Simulation summary

r2SCAN on HSE06 geometries run on B4 ZnO, Cr_Zn center, charge +2, spin 1, about C3v symmetry, nucleus: Zn with 4 O at 1.94 to 2.11 Å, 3.27 Å from the atom with the most spin, mean of 9 alike (remark: the isotropic part lacks core polarization) finished: isotropic ⁶⁷Zn hyperfine coupling a = 3.37 MHz, axial ⁶⁷Zn hyperfine coupling b (A∥ = a + 2b) = 0.23 MHz